DFT results

[r2SCAN] As2Ti3Zr (space group I4mm): permittivity at 633 nm (ε1) = -2.0, permittivity at 633 nm (ε2) = 19
[r2SCAN] Hf2N4YZr (space group Imma): permittivity at 633 nm (ε1) = -10, permittivity at 633 nm (ε2) = 1.8
[r2SCAN] Al5ScY4 (space group P4/mmm): permittivity at 633 nm (ε1) = -2.3, permittivity at 633 nm (ε2) = 32
[r2SCAN] TaWAl6 (space group P4/mmm): permittivity at 633 nm (ε1) = 22, permittivity at 633 nm (ε2) = 26
[r2SCAN] NaO8Pd6Y (space group Pm-3): permittivity at 633 nm (ε1) = 0.57, permittivity at 633 nm (ε2) = 13
[r2SCAN] GeLa2Ni2 (space group Immm): permittivity at 633 nm (ε1) = 4.4, permittivity at 633 nm (ε2) = 22
[r2SCAN] MoTa6W5 (space group Immm): permittivity at 633 nm (ε1) = -3.2, permittivity at 633 nm (ε2) = 15
[r2SCAN] Ca2Rh3Si (space group R-3m): permittivity at 633 nm (ε1) = -2.5, permittivity at 633 nm (ε2) = 25
[r2SCAN] GaMg3Zn3 (space group C2/m): permittivity at 633 nm (ε1) = -23, permittivity at 633 nm (ε2) = 35
[r2SCAN] PtS3Y4 (space group Cmmm): permittivity at 633 nm (ε1) = 1.7, permittivity at 633 nm (ε2) = 6.5
[r2SCAN] AlIr3Sc2 (space group Cmmm): permittivity at 633 nm (ε1) = -2.4, permittivity at 633 nm (ε2) = 17
[r2SCAN] Ag3Ga4Sr2Zn (space group P-4m2): permittivity at 633 nm (ε1) = -13, permittivity at 633 nm (ε2) = 13
[r2SCAN] GeNiV2 (space group P4/mmm): permittivity at 633 nm (ε1) = 0.36, permittivity at 633 nm (ε2) = 27
[r2SCAN] Heusler Ni2TiGa (space group Fm-3m): permittivity at 633 nm (ε1) = 16, permittivity at 633 nm (ε2) = 19
[r2SCAN] BCa2Pd6 (space group P4/mmm): permittivity at 633 nm (ε1) = -0.86, permittivity at 633 nm (ε2) = 21
[r2SCAN] GeS2SeY4 (space group P2/m): permittivity at 633 nm (ε1) = 3.2, permittivity at 633 nm (ε2) = 5.7
[r2SCAN] Mn2TaV (space group Pmma): permittivity at 633 nm (ε1) = 8.3, permittivity at 633 nm (ε2) = 26
[r2SCAN+rVV10] Ba2BiPd2 (space group C2/c): permittivity at 633 nm (ε1) = 3.5, permittivity at 633 nm (ε2) = 13
[r2SCAN+rVV10] Bi4Sc5Sn (space group I4/m): permittivity at 633 nm (ε1) = 7.6, permittivity at 633 nm (ε2) = 15
[r2SCAN] AlAuLa2 (space group P21/m): permittivity at 633 nm (ε1) = -5.5, permittivity at 633 nm (ε2) = 20
[r2SCAN] GeLa8Zn2 (space group C2/m): permittivity at 633 nm (ε1) = -9.8, permittivity at 633 nm (ε2) = 23
[r2SCAN] CaCo2AsP (space group I4mm): permittivity at 633 nm (ε1) = 0.85, permittivity at 633 nm (ε2) = 16
[r2SCAN] YZnZr2 (space group P4mm): permittivity at 633 nm (ε1) = -4.5, permittivity at 633 nm (ε2) = 18
[r2SCAN+U] Ba2CeFeO6 (space group Fm-3m): permittivity at 633 nm (ε1) = 4.8, permittivity at 633 nm (ε2) = 0.57